## CuAg3Hg2Si2Se4Te4 (C2, No. 5)
r²SCAN results
ρ_calc: 6.252 g/cc
mean NN distance: 2.495 Å
unit-cell parameter a: 8.795 Å
unit-cell edge length b: 11.46 Å
unit-cell edge length c: 8.810 Å
∠(a, c) of the conventional cell: 91.23 degrees

## Ra4Mg4Sb3PH4 (P3m1, No. 156)
HSE06 results
ρ_calc: 5.598 g/cc
mean NN distance: 2.332 Å
unit-cell parameter a: 9.422 Å
unit-cell edge length c: 5.409 Å
average distance between P and its 3 nearest neighbours: 2.583 Å
average distance between Sb and its 3 nearest neighbours: 2.831 Å

## YLuO3 (Pnma, No. 62)
PBEsol results
ρ_calc: 7.780 g/cc
mean NN distance: 2.185 Å
unit-cell parameter a: 5.830 Å
unit-cell edge length b: 8.228 Å
unit-cell edge length c: 5.551 Å
average distance between Y and its 8 nearest neighbours: 2.534 Å

## BaSrSb2O7 (Amm2, No. 38)
r²SCAN results
ρ_calc: 6.028 g/cc
mean NN distance: 2.068 Å
unit-cell parameter a: 5.771 Å
unit-cell edge length b: 4.010 Å
unit-cell edge length c: 27.63 Å
average distance between Sr and its 6 nearest neighbours: 2.608 Å

## Zn3As2O8 (P-1, No. 2)
r²SCAN results
ρ_calc: 4.966 g/cc
mean NN distance: 1.759 Å
unit-cell parameter a: 5.168 Å
unit-cell edge length b: 5.257 Å
unit-cell edge length c: 6.682 Å
average distance between As and its 4 nearest neighbours: 1.703 Å
experiment: Zn3As2O8 (phase not stated): density 4.913 g/cm³ (288 K)

## Fe5Ir6Ga (C2/m, No. 12)
PBEsol results
remark: not the ground state
ρ_calc: 16.31 g/cc
mean NN distance: 2.561 Å
unit-cell parameter a: 12.84 Å
unit-cell edge length b: 5.352 Å
unit-cell edge length c: 4.457 Å
∠(a, c) of the conventional cell: 93.17 degrees

## Y2Ag2Mg2Ga (Cm, No. 8)
r²SCAN results
ρ_calc: 5.535 g/cc
mean NN distance: 2.832 Å
unit-cell parameter a: 10.27 Å
unit-cell edge length b: 4.611 Å
unit-cell edge length c: 6.887 Å
∠(a, c) of the conventional cell: 109.7 degrees

## Tl3Al3Se4Te2 (Cm, No. 8)
r2SCAN+D3(BJ) results
ρ_calc: 5.827 g/cc
mean NN distance: 2.550 Å
unit-cell parameter a: 17.16 Å
unit-cell edge length b: 4.039 Å
unit-cell edge length c: 12.58 Å
∠(a, c) of the conventional cell: 124.2 degrees

## BaTiAsPO8 (P3)
r²SCAN results
ρ_calc: 4.168 g/cc
mean NN distance: 1.747 Å
unit-cell parameter a: 5.023 Å
unit-cell edge length c: 7.640 Å
average distance between P and its 4 nearest neighbours: 1.536 Å

## La2FeCoSn2N2 (P-4m2)
PBEsol results
ρ_calc: 7.700 g/cc
mean NN distance: 2.300 Å
average distance between Co and its 8 nearest neighbours: 2.604 Å
average distance between Fe and its 8 nearest neighbours: 2.604 Å

## La4HfTi2O12 (R-3, No. 148)
HSE06 results
ρ_calc: 7.042 g/cc
mean NN distance: 2.056 Å
unit-cell parameter a: 5.617 Å
unit-cell edge length c: 26.46 Å
average distance between Ti and its 6 nearest neighbours: 1.977 Å
average distance between Hf and its 6 nearest neighbours: 2.052 Å

## InAl2N3 (Pmn2_1, No. 31)
HSE06 results
ρ_calc: 4.912 g/cc
mean NN distance: 1.922 Å
unit-cell parameter a: 3.213 Å
unit-cell edge length b: 9.831 Å
unit-cell edge length c: 4.512 Å
average distance between Al and its 4 nearest neighbours: 1.912 Å

## Pb4Sn4Te5Se3 (Cm, No. 8)
r2SCAN+rVV10 results
ρ_calc: 7.237 g/cc
mean NN distance: 2.876 Å
unit-cell parameter a: 13.00 Å
unit-cell edge length b: 8.976 Å
unit-cell edge length c: 9.042 Å
∠(a, c) of the conventional cell: 108.7 degrees

## Ag6CdHg2Sn3S6Se6 (P1)
HSE06 results
ρ_calc: 5.679 g/cc
mean NN distance: 2.489 Å
unit-cell parameter a: 7.468 Å
unit-cell edge length b: 8.288 Å
unit-cell edge length c: 11.11 Å
average distance between Hg and its 4 nearest neighbours: 2.644 Å

## Ba3CaLa2Nb2O12 (Pm, No. 6)
HSE06 results
ρ_calc: 5.904 g/cc
mean NN distance: 2.146 Å
unit-cell parameter a: 6.064 Å
unit-cell edge length b: 6.038 Å
unit-cell edge length c: 8.510 Å
∠(a, c) of the conventional cell: 91.42 degrees

## Pt8CuAg3Ga4 (Immm, No. 71)
r²SCAN results
ρ_calc: 15.39 g/cc
mean NN distance: 2.670 Å
unit-cell parameter a: 5.758 Å
unit-cell edge length b: 7.237 Å
unit-cell edge length c: 11.53 Å
average distance between Cu and its 12 nearest neighbours: 2.721 Å

## ZnCo3Te4O12 (P-1, No. 2)
HSE06 results
remark: not the ground state
ρ_calc: 6.454 g/cc
mean NN distance: 1.940 Å
unit-cell parameter a: 5.362 Å
unit-cell edge length b: 6.015 Å
unit-cell edge length c: 7.536 Å
average distance between Co and its 6 nearest neighbours: 2.169 Å

## Ag2CdGeS4 (I-4, No. 82)
HSE06 results
ρ_calc: 4.714 g/cc
mean NN distance: 2.355 Å
unit-cell parameter a: 5.813 Å
unit-cell edge length c: 11.03 Å
average distance between S and its 4 nearest neighbours: 2.483 Å
experiment: Ag2CdGeS4 (orthorhombic, Pmn2_1, Pmn21): density 4.8334 g/cm³ (X-ray density)

## Ge2SnSiC6 (Cm, No. 8)
r²SCAN results
ρ_calc: 5.510 g/cc
mean NN distance: 1.757 Å
unit-cell parameter a: 17.18 Å
unit-cell edge length b: 2.833 Å
unit-cell edge length c: 4.650 Å
∠(a, c) of the conventional cell: 104.0 degrees

## Cs2AgCoI5Cl (Cm, No. 8)
HSE06 results
ρ_calc: 4.535 g/cc
mean NN distance: 2.802 Å
unit-cell parameter a: 13.99 Å
unit-cell edge length b: 8.030 Å
unit-cell edge length c: 7.229 Å
∠(a, c) of the conventional cell: 96.00 degrees

## Y3Cu4Ge4 (Immm, No. 71)
r²SCAN results
ρ_calc: 7.002 g/cc
mean NN distance: 2.616 Å
unit-cell parameter a: 4.187 Å
unit-cell edge length b: 6.625 Å
unit-cell edge length c: 13.88 Å
average distance between Ge and its 3 nearest neighbours: 2.509 Å

## Zn2Sn2BiAsSb2 (P1, No. 1)
PBEsol results
ρ_calc: 6.205 g/cc
mean NN distance: 2.574 Å
unit-cell parameter a: 6.173 Å
unit-cell edge length b: 6.219 Å
unit-cell edge length c: 7.617 Å
average distance between As and its 4 nearest neighbours: 2.554 Å

## PtPdV6Ge4 (Pm, No. 6)
r²SCAN results
ρ_calc: 8.830 g/cc
mean NN distance: 2.513 Å
unit-cell parameter a: 5.287 Å
unit-cell edge length b: 4.130 Å
unit-cell edge length c: 7.755 Å
∠(a, c) of the conventional cell: 94.42 degrees

## MgHg2S3 (Cmc2_1, No. 36)
r²SCAN results
ρ_calc: 5.805 g/cc
mean NN distance: 2.485 Å
unit-cell parameter a: 12.37 Å
unit-cell edge length b: 7.147 Å
unit-cell edge length c: 6.752 Å
average distance between Mg and its 4 nearest neighbours: 2.445 Å